cleavage of the Si-N bond in Si(NH2)(OH)2-NHSiH3 (Si3N4 cluster model) by aqueous HF in the presence of H3PO4, extra explicit H2O: 3, etchant: 1 mol/L, preassociated, mechanism: associative | PBE0-D3(BJ)/SMD//B3LYP-D4 (remark: this method missed its lab check; probably overstates the barrier, as another protonated group would leave first; ωB97M-V's Si-N barriers are far below those from measured etch rates) | ΔG‡(25 °C, largest rise from reactants or any earlier minimum): 54.5 kJ/mol | log10 of the per-bond transition state theory rate in s⁻¹ at 25 °C with 1 M preformed etchant complex: 3.2
scission of the Si-N bond of SiF3-N(SiH3)2 (a Si3N4 model cluster) by OH⁻ in aqueous solution, microsolvated with 1 extra H2O, 1 mol·L⁻¹ etchant, associative (via adduct) | PBE0-D3(BJ)/SMD//B3LYP-D4 (remark: this method missed its lab check; with so few waters the barrier may be far off; ωB97M-V's Si-N barriers are far below those from measured etch rates) | ΔG‡(25 °C, largest rise from reactants or any earlier minimum): 86.2 kJ/mol | lg(k/s⁻¹) per bond from Eyring theory at 25 °C and c(etchant) = 1 mol/L: -2.3
neutral aqueous hydrolysis of Si(OH)2F–OSiH3 (a cluster mimicking SiO2) at the Si–O bond, associative pathway in pure water, 2 extra explicit H2O | LC-ωPBE-D3(BJ)/SMD//B3LYP-D4 (remark: this method missed its lab check) | ΔG‡(25 °C, largest rise from reactants or any earlier minimum): 61.3 kJ/mol | log10 of the Eyring rate constant per bond (s⁻¹) in pure water at 25 °C: 2.1
Si–C bond cleavage by H3PO4 in the low-k organosilicate cluster model Si(OSiH3)2(OH)-CH3 in aqueous solution, 3 additional explicit water molecules, 1 M etchant, direct pathway without adduct formation | ωB97M-V/SMD//B3LYP-D4 (remark: this method missed its lab check) | ΔG‡(25 °C, largest rise from reactants or any earlier minimum): 189.9 kJ/mol | lg(k/s⁻¹) per bond from Eyring theory at 25 °C and c(etchant) = 1 mol/L: -20.5 | log10 of the bimolecular Eyring rate constant per bond (L mol⁻¹ s⁻¹, 25 °C, dilute limit): -20.5
aqueous cleavage of the Si-Si bond of SiH-Si at a corner of a ten-atom cage cut from silicon and capped with H, as on a (111) face (a cluster model of silicon) by water (helped by H3PO4), 3 further explicit waters, etchant at 1 mol/L, a second alternative to the lowest path found, direct path with no adduct | ωB97M-V/C-PCM//B3LYP-D4 (remark: this method missed its lab check) | ΔG‡(25 °C, largest rise from reactants or any earlier minimum): 182.6 kJ/mol
cleavage of the Si–Si bond in the Si cluster model Si(OH)3-SiH2F by HF in water, explicit solvation by 3 further H2O, 1 mol dm⁻³ etchant, by an associative mechanism | ωB97M-V/SMD//B3LYP-D4 (remark: this method missed its lab check) | ΔG‡(25 °C, largest rise from reactants or any earlier minimum): 74.0 kJ/mol | lg(k/s⁻¹) per bond from Eyring theory at 25 °C and c(etchant) = 1 mol/L: -0.2 | log10 of the bimolecular Eyring rate constant per bond (L mol⁻¹ s⁻¹, 25 °C, dilute limit): -0.2
aqueous H2O2 with HF oxidizing the Si-Si bond of the Si native-oxide model cluster SiH(OSiH3)(SiH3)-SiH3, 3 additional explicit water molecules, 1 M preassociated etchant, stepwise oxidation | LC-ωPBE-D3(BJ)/SMD//B3LYP-D4 (remark: this method missed its lab check) | ΔG‡(25 °C, largest rise from reactants or any earlier minimum): 126.0 kJ/mol | log10 of the per-bond transition state theory rate in s⁻¹ at 25 °C with 1 M preformed etchant complex: -9.3
acid attack by aqueous H3O⁺ on the silicon nitride model cluster SiF3-N(SiH3)2 with hydrolysis of its Si–N bond, 1 M etchant, no further explicit water, associative path | LC-ωPBE-D3(BJ)/SMD//B3LYP-D4 (remark: this method missed its lab check; with so few waters the barrier may be far off; ωB97M-V's Si-N barriers are far below those from measured etch rates) | ΔG‡(25 °C, largest rise from reactants or any earlier minimum): 98.0 kJ/mol | lg(k/s⁻¹) per bond from Eyring theory at 25 °C and c(etchant) = 1 mol/L: -4.4